We ran HSE06 ΔSCF on r²SCAN geometries on a Ga atom (neighbours O at 1.83, 1.84 and 1.88 Å; H at 1.65 Å; nearest metal In at 3.02 Å; 1.65 Å from the defect) at an O vacancy holding one H (charge +1; as H on metal; the missing O was bonded to 2 In, 1 Ga and 1 Zn; nearest metals Ga at 1.8 Å, In at 2.2 Å, In at 2.6 Å, Zn at 3.6 Å and Zn at 3.7 Å) in amorphous InGaZnO4 of low density (5.53 g/cm³) (remark: not checked against measurements; a learned potential made the glass; includes a lasting rearrangement of the glass; without the cell's charged background, about 0.2 eV higher per unit of positive charge) and found that its core-level Ga 2p binding-energy shift (relative to its element's mean in the defect-free film) is -0.04 eV.